Calculated properties

PBEsol ΔSCF on r2SCAN+rVV10 geometries gives a C atom (in C6H15HfN2; bonded to 3 H and C; 4.1 Å above the adsorbate-free surface's top heavy atom) of the adsorbed product of the step O-Hf(NEtMe)3* → O-Hf(NEtMe)(NMeCHMe)* + HNEtMe (earlier: Hf(NEtMe)4 binds at O-H and loses NEtMe as HNEtMe) on SiO₂(101) (α-cristobalite, single SiOH: 4.9 nm⁻²) (coverage 0.61 per nm²) (remark: not checked against measurements; the product may have lower forms) a core-level C 1s binding-energy shift (relative to C bonded to 3 H and C in gaseous Hf(NEtMe)4) of -0.15 eV.